r2SCAN run on tetragonal KPb in P4/mmm (remark: doubtful: the cell and its end members may not have kept one structure) finished: enthalpy of mixing ΔH_mix with respect to pure Fm3̄m potassium and Fm3̄m lead = -135.8 meV/atom